dichromium carbide (Cr2C) (R-3m), P substitutional on C (PC), 25% P-doped; r²SCAN (remark: doubtful); density of states within about 0.4 eV of the Fermi level: 0.778 states/eV per atom
Ir2NiCu2Al3 intermetallic (Cmm2), neutral Ir-on-Cu antisite (IrCu), 32-atom simulation cell; GGA-PBEsol; density of states within about 0.4 eV of the Fermi level: 0.531 states/eV per atom
palladium boride (Pd7B3) (P6_3mc); r2SCAN+D3(BJ)-ATM; density of states within about 0.4 eV of the Fermi level: 0.321 states/eV per atom
Sc3Cu2Ga3 (Cmcm), Ge substituting for Ga (10-fold site), 1 in 18; r2SCAN+SOC; density of states within about 0.4 eV of the Fermi level: 0.552 states/eV per atom
titanium vanadium carbide (Ti2V2C3) (C2/m); GGA-PBEsol; density of states within about 0.4 eV of the Fermi level: 0.431 states/eV per atom
NbCr2 intermetallic (I4_1/amd); GGA-PBEsol; density of states within about 0.4 eV of the Fermi level: 1.130 states/eV per atom
BaMg3La2 intermetallic (P4/mmm), neutral O interstitial (O_i), 24-atom simulation cell; r²SCAN; density of states within about 0.4 eV of the Fermi level: 0.929 states/eV per atom
strontium palladium germanide (SrPdGe3) (I4mm); optB86b-vdW; density of states within about 0.4 eV of the Fermi level: 0.336 states/eV per atom